First-principles data

RuBi2AlO6 (space group R-3) was studied in rev-vdW-DF2, where its calculated band gap equals 0.00 eV. Within TM, Cd2 Ti1 Zn1 (space group P4/mmm, #123) (at the lattice parameters of TiZnIn2) is found to have a net magnetic moment of 0.01 μB/atom. Within PBEsol, Sn4C5 (space group C2/m) is found to have a mean distance from the C site to its first shell of neighbours of 2.321 Å. Within PBEsol, Ag1 In4 Ni1 (space group P4/mmm, #123) is found to have a volume of 21.2 Å³/atom.